First-principles data

Formula & Space group & Functional & Isochoric specific heat at 298 K [J/(g K)] \\
\hline
AuCN & P6mm, hexagonal & r2SCAN+rVV10 & 0.251 \\
CuLi$_{2}$O$_{2}$ & Immm, orthorhombic & r2SCAN & 0.837 \\